GdBrCl in R3m
functional: r2SCAN+rVV10
remark: the magnetic order is undecided
site magnetic moment (max.): 7.30 μB
μ$_{0M}$: 1.12 T
E(lowest non-FM order) − E(FM): 1 meV per magnetic atom

La$_{2}$Ta$_{2}$O$_{7}$Br$_{2}$ in C2/m
functional: hybrid DFT (HSE06)
computed bandgap energy: 3.88 eV

KAgO in Cmc21
functional: DFT (r2SCAN)
theoretical density: 3.64 g/cm^3
energy above the convex hull of competing phases: 65 meV per atom
E$_{coh}$: 3.01 eV atom⁻¹
experiment: KAgO (tetragonal, I-4): density = 4.04 g/cm³ (X-ray density)

Ce$_{3}$Mo$_{2}$N$_{6}$ in I4/mmm
functional: DFT (r2SCAN)
net magnetization: 0.00 μ_B/atom